Computed values

Formula & Space group & Case & Theory & Remark & Result \\
\hline
In$_5$CoY & P4/mmm, No. 123 & - & PBEsol+DMFT & - & max. long-lived d moment (PM state) 0.126 μB; max. instantaneous d moment 1.384 μB; quasiparticle mass renormalization 1.172 \\
CoHgC$_4$N$_4$Se$_4$ & I-4, No. 82 & - & PBEsol+DMFT & - & max. long-lived d moment (PM state) 2.785 μB; max. instantaneous d moment 2.837 μB \\
L12 GaFe$_3$ & - & -2.25% uniaxial strain along [111], other dimensions held & PBEsol+DMFT & - & max. long-lived d moment (PM state) 1.570 μB; max. instantaneous d moment 2.215 μB; quasiparticle mass renormalization 4.065 \\
Co$_2$Ag$_2$In$_3$Sb$_3$ & P3m1, No. 156 & on the lattice of In3Cu2Co2Sb3 & PBEsol+DMFT & - & max. long-lived d moment (PM state) 0.125 μB; max. instantaneous d moment 1.333 μB; quasiparticle mass renormalization 1.188 \\
Zn$_2$GeVP$_4$ & I-4, No. 82 & - & PBEsol+DMFT & - & max. long-lived d moment (PM state) 1.034 μB; max. instantaneous d moment 2.015 μB; quasiparticle mass renormalization 2.172 \\
BaRhPb3 & I4mm & - & PBEsol+DMFT & - & max. long-lived d moment (PM state) 0.046 μB; max. instantaneous d moment 1.123 μB; quasiparticle mass renormalization 1.043 \\
LuNiSi & I41md & - & PBEsol+DMFT & - & max. long-lived d moment (PM state) 0.028 μB; max. instantaneous d moment 0.994 μB; quasiparticle mass renormalization 1.092 \\
VP$_2$S$_6$ & R3, No. 146 & - & PBEsol+DMFT & - & max. long-lived d moment (PM state) 1.194 μB; max. instantaneous d moment 1.978 μB; quasiparticle mass renormalization 2.146 \\
L10 FeNi & - & +2.25% shear strain between [001] and [100] & PBEsol+DMFT & - & max. long-lived d moment (PM state) 2.080 μB; max. instantaneous d moment 2.501 μB \\
CrTi$_2$CN$_2$ & Fmm2, No. 42 & at 12 GPa & PBEsol+DMFT & - & max. long-lived d moment (PM state) 2.205 μB; max. instantaneous d moment 2.664 μB \\
Pt$_7$Ru$_2$ & P-31m, No. 162 & - & PBEsol+DMFT & - & max. long-lived d moment (PM state) 0.327 μB; max. instantaneous d moment 1.635 μB; quasiparticle mass renormalization 1.104 \\
Cu$_4$FeRu & Pmmm, No. 47 & - & PBEsol+DMFT & - & max. long-lived d moment (PM state) 2.390 μB; max. instantaneous d moment 2.607 μB \\
Cr2FePtNi2 & P4mm, tetragonal & - & PBEsol+DMFT & - & max. long-lived d moment (PM state) 2.219 μB; max. instantaneous d moment 2.571 μB \\
Na2ScTiO4 & P2/m & +0.8% biaxial strain in the (001) plane & PBEsol+DMFT & - & max. long-lived d moment (PM state) 0.924 μB; max. instantaneous d moment 1.329 μB \\
TiTa$_2$VN$_4$ & P3m1, No. 156 & - & PBEsol+DMFT & - & max. long-lived d moment (PM state) 0.170 μB; max. instantaneous d moment 1.689 μB \\
Pd$_4$MnTi$_3$ & P4/mmm, No. 123 & -1.6% biaxial strain in the (001) plane & PBEsol+DMFT & - & max. long-lived d moment (PM state) 0.222 μB; max. instantaneous d moment 1.878 μB; quasiparticle mass renormalization 1.173 \\
Ga$_4$Fe$_2$Sc & I4/mmm, No. 139 & at 8 GPa & PBEsol+DMFT & - & max. long-lived d moment (PM state) 1.143 μB; max. instantaneous d moment 2.001 μB; quasiparticle mass renormalization 2.804 \\
CuCo$_4$Ta & F-43m, No. 216 & - & PBEsol+DMFT & - & max. long-lived d moment (PM state) 0.362 μB; max. instantaneous d moment 1.467 μB; quasiparticle mass renormalization 1.603 \\
Zr3VGa2C2 & P-3m1 & - & PBEsol+DMFT & - & max. long-lived d moment (PM state) 0.345 μB; max. instantaneous d moment 1.863 μB; quasiparticle mass renormalization 1.234 \\
Ni$_3$Pt$_2$Fe$_3$Mn$_2$ & P4/mmm, No. 123 & - & PBEsol+DMFT & not the ground state & max. long-lived d moment (PM state) 3.491 μB; max. instantaneous d moment 3.664 μB \\
Cu$_{14}$MnGe & P4/mmm, No. 123 & - & PBEsol+DMFT & - & max. long-lived d moment (PM state) 3.550 μB; max. instantaneous d moment 3.670 μB \\
Co$_3$Nb & I4/mmm, No. 139 & at 6 GPa & PBEsol+DMFT & - & max. long-lived d moment (PM state) 0.410 μB; max. instantaneous d moment 1.723 μB; quasiparticle mass renormalization 1.605 \\
Ni$_7$Hf & P-6m2, No. 187 & - & PBEsol+DMFT & - & max. long-lived d moment (PM state) 0.280 μB; max. instantaneous d moment 1.048 μB; quasiparticle mass renormalization 1.785 \\
Na2NiO3 & C2/m & on the lattice of Na2PdO3 & PBEsol+DMFT & - & max. long-lived d moment (PM state) 0.000 μB; max. instantaneous d moment 1.218 μB \\